Simulation summary

[optB88-vdW//rev-vdW-DF2] BC adsorbed on Si-terminated tetragonal WSi2(112) (remark: the same calculation in rev-vdW-DF2 missed its lab check): E_form (ref. BH3(g), CH4(g), H2(g)) = 0.90 eV
[r2SCAN] Ir (Fm-3m), C-H pair (interstitial C and interstitial H), 108-site supercell, 4.08 Å apart, sharing 1 host neighbour, C beside 6 Ir, H beside 6 Ir: relaxation volume difference ΔΩ_rel (pair minus sum of isolated defects) = 0.2 Å^3, max. displacement of a matrix atom = 0.12 angstrom, QTAIM atomic charge q(C) = -0.61 e, shortest C-Ir interatomic distance = 2.01 angstrom, QTAIM atomic charge q(H) = -0.01 e, shortest H-Ir interatomic distance = 1.79 angstrom
[ωB97X-D3(BJ)] gas-phase oxygen transfer Ru(chd)(CO)2 + N2O → RuO(chd)(CO)2 + N2, chd: 1,3-cyclohexadiene (remark: a species has a lower, rearranged form): length of the new ruthenium–oxygen bond in the first reaction product = 1.72 angstrom, Mayer bond order of the new Ru-O bond in the first product = 1.60, partial atomic charge (Hirshfeld) on Ru in product 1 = 0.44 e
[harmonic transition-state theory on r2SCAN+rVV10//rev-vdW-DF2] reaction 2 NH2* → NH3* + NH* on Mo/N-terminated β-Mo2N(001) (remark: the same calculation in rev-vdW-DF2 missed its lab check on barriers; the program warned about an electronic state; the barrier may be too low, as DFT didn't follow the whole path): log10 kb (s⁻¹ per site, unit coverages) at 300 °C = 7.4
[optB88-vdW//rev-vdW-DF2] reaction HMe-amd* → Me-amd* + H* on Si-terminated IrSi(011) (axes b < a < c), HMe-amd: N,N'-dimethylacetamidine, Me-amd: N,N'-dimethylacetamidinate (remark: the same calculation in rev-vdW-DF2 missed its lab check): transition-state energy relative to the adsorbed reactant = 0.75 eV, ETS relative to the gas-phase reactant = -1.48 eV
[rev-vdW-DF2//r2SCAN+rVV10] clean molybdenum (110) surface, reaction Mo(CO)6 → Mo(CO)6* (between the inhibitors) at a full inhibitor layer of (dimethylamino)trimethylsilane (bound by SiMe3(NMe2) → SiC5H14N* + ½ H2; 2.0 per nm²), simulation cell cross-section 1.54 nm² (remark: not checked against measurements; its electronic state is in doubt; the inhibitors move aside, over an unknown barrier; the top may be a constrained point on the way into the layer): surface reaction barrier starting from the adsorbed state = 0.84 eV
[r2SCAN+rVV10] ZrCp(NMe2)3 adsorbed on bare W(110), 0.88 intact molecules per nm²: net Bader charge of the adsorbate = -0.50 e, Φ(with adsorbate) − Φ(without adsorbate) = -1.82 eV
[LAK ΔSCF on r2SCAN geometries] amorphous In-Ga-Zn oxide (In:Ga:Zn = 10:1:1), In atom (with a share of the trapped electrons; neighbours O at 2.14, 2.14, 2.15 and 2.16 Å; nearest metal In at 3.13 Å; 1.84 Å from the defect) at an O vacancy (charge 0; the missing O was bonded to 3 In; nearest metals In at 1.8 Å, In at 2.3 Å, In at 2.3 Å, In at 3.1 Å and In at 3.6 Å) (remark: not checked against measurements; a learned potential made the glass; it may ionize in a larger cell): XPS chemical shift ΔEb of the In 3d level relative to its mean in the defect-free film = -0.78 eV
[r2SCAN+rVV10] single Ta_ad on TiN(111) + 1 ML O (adlayer at the next N lattice positions) (remark: an idealized termination): nearest-neighbour distance to O at the preferred adsorption site = 1.94 angstrom, adsorption height at the most stable site, measured from the clean surface's topmost atom = 1.00 angstrom, Bader charge in the most favourable adsorption site = 1.64 e, absolute Hirshfeld spin moment of the adatom at its most stable site = 0.42 μ_B
[rev-vdW-DF2] Sn_S substitutional impurity in unsupported 2D penta-PdS2: ground-state charge for electron chemical potential at midgap = 0.00 e
[ωB97M-V/SMD//B3LYP-D4 with no outer waters] [VF2(H2O)4]+ (solvent: water), six-coordinate octahedral, total spin 1: HOMO energy level (E_HOMO) = -9.709 eV, LUMO energy level (E_LUMO, potentially a diffuse state) = 0.011 eV, continuum solvation free energy ΔG_solv = -381.3 kJ mol⁻¹, molecular dipole moment referenced to the center of mass = 11.58 D
[r2SCAN+rVV10] amorphous Al2O3 film surface with an areal OH density of 7.2/nm², reaction C4H12NSi* + H2 → C4H13NSi + H* at a full inhibitor layer of bis(dimethylamino)dimethylsilane (bound by SiMe2(NMe2)2 + H* → SiC4H12N* + C2H7N; 1.8 per nm²), simulation cell cross-section 1.11 nm² (remark: one patch of a glass that a learned potential made; the slab has a lower form): d(H–O) of the new bond in the product = 0.96 angstrom
[r2SCAN+rVV10] freestanding ZrO2 membrane with (010) faces and 6 cation layers, derived from the monoclinic P21/c polymorph, each surface carrying 1 added H2O per 27 Å² (remark: not checked against measurements; sensitive to the arrangement of H; the k-mesh can miss a band edge): ionisation energy on the higher-vacuum-level side = 7.14 eV, depth of the valence band maximum below the lower of the two surface vacuum levels = 6.87 eV, electron affinity χ on the side with the higher vacuum level = 2.79 eV, electron affinity relative to the lower of the film's two vacuum levels = 2.53 eV, calculated bandgap (counting any surface states) = 4.34 eV
[PBE0-D3(BJ)//ωB97X-D3(BJ)] gas-phase dissociative ionization e⁻ + Ta(NEt)I3 → TaI3 + NEt⁺ (rearranged) + 2 e⁻ (remark: not checked against measurements; a ground state's spin is unsure): Eth (thermochemical, 0 K) = 13.06 eV
[harmonic transition-state theory on optB88-vdW//rev-vdW-DF2] *N(CH3)3 → *CH3N(CH2)CH3 + *H on Al3Ta(110) (Al-terminated) (remark: the same calculation in rev-vdW-DF2 missed its lab check on barriers; a lower minimum than the products' lies just after the saddle): log10 kb (s⁻¹ per site, unit coverages) at 300 °C = 2.0
[r2SCAN+rVV10] HI on hydroxylated anatase TiO2(001) with 4.7 terminal OH per nm², 0.78 intact molecules per nm² (remark: the real surface's reconstruction is left out; at best metastable, as a reacted form is lower in r2SCAN+rVV10): net Bader charge of the adsorbate = 0.01 e, E_vac(after adsorption) − E_vac(before adsorption) = 0.16 eV